Calculated properties

With HISS, we obtain for HfSnS2 [R-3m] a lowest ω_opt(Γ) (< 0 if imaginary) of 34.96 cm-1. Calculations on ReB3 [R-3m] with DFT-PBEsol yield an enthalpy of formation of -0.12 eV atom⁻¹. With PET-MAD-S 1.6 (machine-learned potential), we obtain for NbW3 [P42/mmc] a second-order elastic constant C44 of 84.37 GPa, a νH of 0.298, an aggregate compressional wave velocity VP of 4.644 km/s, a transverse wave speed cT in a polycrystalline solid of 2.492 km/s and a Debye characteristic temperature from elastic data of 324.5 K. With DD-RSH-CAM, we obtain for MgNaAgSnS4 [I-4] a calculated E_gap of 3.33 eV. Calculations on RbCsTe [P4/nmm] with SevenNet-0 (machine-learned potential) yield a lowest ω_opt(Γ) (< 0 if imaginary) of 26.36 cm-1. Calculations on Ga2SeS4 [C2/m] with HSE06+D3(BJ) yield a calculated E_gap of 2.26 eV. With DFT-r2SCAN, we obtain for HgAl2PbBr4 [C2/m] (keeping the HgTl2PbBr4 lattice) an average nearest-neighbor distance of 2.676 Å and an average of the 8 shortest interatomic distances from the Al site of 3.276 Å. With r²SCAN+D3(BJ)-ATM, we obtain for SrSnF6 [P312] (+5.4% shear strain between [11-20] and [1-100]) (remark: without LO-TO splitting) a highest Γ-point phonon frequency of 591 cm-1.